AM05 predicts that PdNiZn₂ [Pmmm, orthorhombic] has a mean density of states in a window of roughly ±0.4 eV centred on EF of 0.329 states/eV per atom.
PBE+D4 gives hcp Zn [P63/mmc] a mean density of states in a window of roughly ±0.4 eV centred on EF of 0.206 states/eV per atom.
PBEsol predicts that Cl replacing C in Zr₂InC MAX phase (1 in 8) has a mean density of states in a window of roughly ±0.4 eV centred on EF of 0.379 states/eV per atom.
PBE gives Sb replacing Sn in ordered Sn₀.₂₅Si₀.₂₅Ge₀.₅ [P3m1, trigonal] (11.1% Sb) (remark: doubtful) a mean density of states in a window of roughly ±0.4 eV centred on EF of 0.163 states/eV per atom.
r²SCAN+D3(BJ) gives a neutral N interstitial in HfZr5N6 [C2/m] (24-atom cell) a mean density of states in a window of roughly ±0.4 eV centred on EF of 0.255 states/eV per atom.
PBEsol predicts that Ga replacing Sn (site 3 of 4) in Au₃Cu₅Sn₈ [P2/m, monoclinic] (12.5% Ga) has a mean density of states in a window of roughly ±0.4 eV centred on EF of 0.342 states/eV per atom.
rev-vdW-DF2 gives a neutral S vacancy (site 2 of 2) in ordered PtS₀.₄Se₁.₆ [P1, triclinic] (30-atom cell) a mean density of states in a window of roughly ±0.4 eV centred on EF of 0.279 states/eV per atom.
PBEsol predicts that Cu2S [I41/amd] has a mean density of states in a window of roughly ±0.4 eV centred on EF of 0.090 states/eV per atom.
r2SCAN predicts that a neutral C vacancy in rock-salt HfC [Fm-3m] (32-atom cell) has a mean density of states in a window of roughly ±0.4 eV centred on EF of 0.165 states/eV per atom.
PBE predicts that PtBiTe [P213] has a mean density of states in a window of roughly ±0.4 eV centred on EF of 0.462 states/eV per atom.
rev-vdW-DF2 predicts that vanadium replacing W in WGeSi [I4mm, tetragonal] (20% V) has a mean density of states in a window of roughly ±0.4 eV centred on EF of 0.258 states/eV per atom.
r2SCAN predicts that C replacing N in Al₂NP [R-3m, rhombohedral] (14.3% C) has a mean density of states in a window of roughly ±0.4 eV centred on EF of 0.148 states/eV per atom.